Calculated properties

With DFT (r2SCAN), we obtain for an interstitial H atom in h-BN (P63/mmc) (spin magnetic moments of 1 and 0 μB in charge states 0 and -1, respectively) (remark: one charge is never the lowest (negative U)) a ΔQ in the one-dimensional configuration coordinate diagram (0/-1) of 1.53 amu^½ Å and a max. atomic displacement, 0/-1 of 0.21 angstrom. With r2SCAN+rVV10//rev-vdW-DF2, we obtain for NiCl on Al/Ni-terminated NiAl(110) with 5.3 preadsorbed C2H5 per nm² (supercell area of 0.94 nm²) (remark: the same calculation in rev-vdW-DF2 missed its lab check on clean surfaces; an adsorbed state may be short-lived; the layer has a lower arrangement that the search missed) a formation energy relative to Ni(s), HCl(g) and H2(g) of -1.01 eV and an adsorption energy relative to that on the clean surface (positive = destabilized) of -0.62 eV. Calculations on the aqueous oxidation of the Si-Sb bond of SiH2(OH)-SbH2 (a cluster model of antimony-doped silicon) by peracetic acid (3 further explicit waters, etchant at 1 mol/L, multistep oxidation) with LC-ωPBE-D3(BJ)/SMD//B3LYP-D4 (remark: this method missed its lab check; the change with temperature is unreliable) yield a log10(k_Eyring/s⁻¹) per bond at 80 °C with 1 mol/L etchant of -2.9. Calculations on a complex of a Fe-on-Ga substitution and an interstitial H atom in β-Ga2O3 (C2/m) (at the Ga site with 6 O neighbors (average distance 2.00 Å), spin moment 5 μB in the +1 charge state and 4 μB in the 0 charge state, with the +1 charge state in a metastable structure) with HISS (remark: such barriers missed their lab check, and real ones can be far lower) yield an Eb,n (classical, CC diagram, q = +1 before capture) of 0.24 eV and a Marcus-theory energy barrier to electron capture, initial charge +1 of 0.20 eV. With harmonic transition-state theory on rev-vdW-DF2, we obtain for the reaction Rh(acac)(cod)* → Rh(cyclo[CH2CH2CHCHCH2CHCHCH])(acac)* + H* on Rh(211) precovered with 7.3 CO per nm² (1.78 nm² cell, acac: acetylacetonate, cod: 1,5-cyclooctadiene) (remark: this method missed its lab check on clean surfaces' barriers; may be too fast, as any rise to the separated fragments isn't counted) a log10 k_fwd (s⁻¹) at 200 °C of -0.9, a log10 k_fwd (s⁻¹) at 300 °C of 1.3 and a log10 k_fwd (s⁻¹) at 400 °C of 2.9. Calculations on an interstitial Au atom in α-GaN (charge +2, spin 1/2, about Cs symmetry, nucleus: N with 2 Ga at 1.89 Å and 1 Au at 1.90 Å, with the most spin) with hybrid DFT (HSE06) yield a nitrogen-14 hyperfine interaction tensor eigenvalue closest to zero of -6.80 MHz, an intermediate-magnitude principal value of the ¹⁴N hyperfine tensor of -7.42 MHz, a largest-magnitude principal value of the ¹⁴N hyperfine tensor of 99.9 MHz and a core-polarization contribution to the ¹⁴N isotropic hyperfine coupling constant of -36.5 MHz. Calculations on a Pb adatom on W(100) with DFT-PBEsol (remark: the same calculation in r2SCAN+rVV10 missed its lab check on barriers) yield a hopping barrier along the easiest diffusion direction of 0.865 eV, a hopping diffusion barrier along the second easiest direction of 1.189 eV and an exchange diffusion barrier with a surface atom of 1.614 eV. Calculations on Sn on the Ti sublattice at the (113) twin in C54 TiSi2 (1.4 solutes/nm², a < b < c setting) with DFT (r2SCAN) (remark: not checked against measurements) yield an E_seg at the most stable site vs. the same site type in bulk TiSi2 (negative if bound) of -2.07 eV. With binary-encounter-Bethe (BEB) theory on G0W0 levels//ωB97X-D3(BJ), we obtain for gaseous BF3(OH2) (name: aquatrifluoroboron) (remark: this method missed its lab check) a maximum total electron ionization cross section σ_max of 7.36 Å². With harmonic transition-state theory on rev-vdW-DF2, we obtain for dissociation of adsorbed CH3C(C)O into adsorbed CH3CC and adsorbed O on Si-terminated MnP-type RhSi(011) (axes b < a < c) precovered with 15.2 Si atoms/nm² (supercell area of 1.58 nm²) (remark: this method missed its lab check on clean surfaces' barriers; the barrier may be too high, as the path starts above the reactants' lowest state; the surface itself rearranges) a log10(k_rev/s⁻¹) at 300 °C, per site at unit coverages of -3.5. With optB88-vdW//rev-vdW-DF2, we obtain for CH2CHCH on Al/Rh-terminated RhAl(110) at an initial Al adatom coverage of 11.9 × 10¹⁴ cm⁻² (supercell area of 1.01 nm²) (remark: the same calculation in rev-vdW-DF2 missed its lab check on clean surfaces) an E_form using CH4 gas and H2 gas as references of 2.69 eV and an adsorption energy relative to that on the clean surface (positive = destabilized) of -0.57 eV. Calculations on the reaction Ga(CH3)2* + H* → GaCH3* + CH4(g) (elimination from an adsorbed fragment; the group's CH3 leaves with the other site's H) at the two atoms of one dimer (Ge-Ga(CH3)2 and Ge-H) on otherwise H-terminated Si(001)-(2×1) (cell area 2.36 nm²) with transition-state theory on HSE06-D3(BJ)//r2SCAN+rVV10 with a CCSD(T) cluster correction (remark: not checked against measurements) yield a log₁₀[k(400 °C)/s⁻¹] for the barrier-crossing step of -2.4, a log₁₀[k(600 °C)/s⁻¹] for the barrier-crossing step of 1.0, a log₁₀[k(800 °C)/s⁻¹] for the barrier-crossing step of 3.2 and a log₁₀[k(1000 °C)/s⁻¹] for the barrier-crossing step of 4.6. Calculations on SiF adsorbed on Si/Ti-terminated Ti5Si3(0001) (supercell area of 1.44 nm²) with RPBE//rev-vdW-DF2 (remark: not checked against measurements; a forced packing, past saturation; the program warned about an electronic state) yield an adlayer energy of formation normalized per adsorbate, 15.3 adsorbates per nm², reference gases HF, SiH4 and H2 of -0.53 eV. Calculations on a Ga atom (neighbours O at 1.87, 1.91 and 1.93 Å; H at 1.55 Å; nearest metal In at 3.04 Å; 1.55 Å from the defect) at an O vacancy holding one H (charge -1; as H on metal; the missing O was bonded to 2 In and 1 Ga; nearest metals In at 1.6 Å, In at 2.1 Å, Ga at 2.4 Å, Zn at 3.6 Å and In at 3.9 Å) in amorphous In-Ga-Zn oxide (In:Ga:Zn = 10:1:1) with r2SCAN ΔSCF (remark: not checked against measurements; a learned potential made the glass; it may ionize in a larger cell; metals trap two of the electrons, and in HSE06 such forms are almost never as stable as charge +1; without the cell's charged background, about 0.2 eV higher per unit of positive charge) yield a Ga 2p XPS binding energy shift vs. the mean over Ga atoms in the defect-free film of 0.30 eV. With r2SCAN-D4/SMD//B3LYP-D4, we obtain for In–P bond cleavage in In(OH)2(H2O)-PH2 (InP cluster model) by acetic acid in aqueous solution (1 M etchant, 3 more waters treated explicitly, bond from the metal to the incoming group forms first) (remark: this method missed its lab check; includes the metal's uptake of water; the metal may hold too few waters) a G(reactant complex) − G(separated reactants) at 25 °C of -30.1 kJ/mol, a G(TS1) − G(separated reactants) for In–O formation at 25 °C of -17.5 kJ/mol, a G(first intermediate) − G(separated reactants) at 25 °C (intermediate with the bond intact and a new non-water group on the metal) of -43.5 kJ/mol, a G(TS2) − ΣG(isolated reactants) for the In–O bond-forming step at 25 °C of -43.2 kJ/mol, a G(INT2) − G(separated reactants) at 25 °C (bond intact, new non-aqua ligand on the metal) of -53.3 kJ/mol and a G_rel of the 3rd TS (H transfer, T = 25 °C, zero at separated reactants) of 27.2 kJ/mol. Calculations on a Zn atom (bonded to 4 O; 3.61 Å from the defect) at interstitial H (charge -1; as a hydroxyl; nearest metals Zn at 2.3 Å, Zn at 2.4 Å, Zn at 2.4 Å, In at 2.7 Å and Zn at 2.8 Å) in amorphous In-Zn oxide (In:Zn = 1:3) with DFT (r2SCAN) (remark: such values missed their lab check; a learned potential made the glass; it may ionize in a larger cell; metals trap two of the electrons, and in HSE06 such forms are almost never as stable as charge +1; includes a lasting rearrangement of the glass) yield a ⁶⁷Zn quadrupole coupling constant (C_Q) of -16.5 MHz and a quadrupolar asymmetry parameter ηQ of 0.72. With DD-r2SCAN, we obtain for a Bi-on-Si substitution in sinoite (Si2N2O) (lowest-energy structure taken separately for each charge) (remark: not checked against measurements) a relaxation volume in charge state 0 of 13.3 Å3. Calculations on the fifth transition state in the aqueous cleavage of the Si-N bond of Si(NH2)3-NH2 (a cluster model of silicon nitride) by H3PO4 (4 further explicit waters, etchant at 1 mol/L, associative path; at this point: H transfer) with ωB97M-V/SMD//B3LYP-D4 yield a Si–N(leaving group) Wiberg bond index of 0.44, an IAO atomic charge at the Si centre of 1.73 e and a net atomic charge of the leaving N from IAO population analysis of -0.75 e. With HSE06 on r2SCAN+rVV10 geometries, we obtain for a bilayer of GaSe-type GaInS2 (S-Ga-In-S from the bottom) on SnSe2 in AbC BaaB stacking (stacking sequence read from the bottom up, capital letters denote anions, lattice-matched by strain) (remark: not checked against measurements) a valence band maximum at 0.22 of the way from Γ to M relative to the upper vacuum level of -6.771 eV, a proportion of the valence-band-edge state localised in layer 1 from the bottom of 100 %, a proportion of the valence-band-edge state localised in layer 2 from the bottom of 0.00 %, a conduction band minimum at M relative to the top vacuum level of -5.390 eV, a layer-projected weight of the conduction band minimum (CBM) on layer 1 from the bottom of 99 % and a layer-projected weight of the conduction band minimum (CBM) on layer 2 from the bottom of 1 %. Calculations on the 8-formula-unit perovskite SrTiO3 cell containing 1 In and 1 Nb in place of Ti atoms (lowest-energy configuration found, zero stress, space group P1, pseudocubic axes a ≤ b ≤ c, single-domain response at 0 K and constant strain) with DFT (LDA) (remark: the same calculation in r2SCAN+rVV10 missed its lab check; seems to include a switch that may be irreversible; the cell is polar, so this may be a frozen ferroelectric's response; omits the quantum motion that keeps real SrTiO3 non-polar) yield an εr along c between E = −1 and +1 MV/cm of 173, an induced polarization at 1 MV/cm in the stiffer direction along the c axis of 12.70 μC/cm², a charged energy density at 1 MV/cm along c, in the less polarisable sense of 4.46 J/cm³, a field-induced polarization at 1 MV/cm along c (softer field polarity) of 17.67 μC/cm² and a volumetric energy density stored on charging to 1 MV/cm along c with the softer bias polarity of 4.43 J/cm³. Calculations on a complex of an In-on-Sn substitution and an In-on-Sn substitution in romarchite (SnO) (q = 0) with DFT (r2SCAN) (remark: such values missed their lab check, which had only other elements) yield a Sn 3d ΔBE (initial state, defective minus perfect crystal, 2-atom average at 3.9 Å from the defect center) of -0.03 eV, an initial-state Sn 3d BE shift vs. pristine bulk (one atom, 4.6 Å from defect center) of -0.06 eV and a Sn 3d ΔBE (initial state, defective minus perfect crystal, 3-atom average at 4.7 Å from the defect center) of -0.06 eV. Calculations on the gas-phase dissociation Ir(iPr-amd)(C2H4)⁺ → Ir(iPr-amd) + C2H4⁺ (iPr-amd: N,N'-diisopropylacetamidinato) with ωB97M-V//ωB97X-D3(BJ) (remark: not checked against measurements) yield a reaction energy for dissociation at 0 K of 6.69 eV. Calculations on an N atom (bonded to 3 C; one of 2 alike) of intact adsorbed 1,3-dimethylimidazol-2-ylidene on clean (0001) surface of cobalt (at a coverage of 1.19/nm²) with RPBE ΔSCF on r2SCAN+rVV10 geometries (remark: not checked against measurements; the hole is probably overscreened in this small cell) yield a core-level N 1s binding-energy shift (relative to N bonded to 3 C in gaseous IMe, after adding the adsorbate-free surface's work function) of -0.36 eV. Calculations on one H2O molecule in amorphous phase of TiSi2O6 (at the minimum-energy site of one simulation cell, centre 2.09 Å from the closest atom of the guest-free glass, closest contact H···O = 1.61 Å) with r2SCAN+rVV10 (remark: not checked against measurements; a learned potential made the glass; bonds of the glass change) yield a solution energy E_sol (gas-phase reference, negative = bound) of -1.58 eV and a zero-point energy (ZPE) contribution to the energy of solution of 0.12 eV.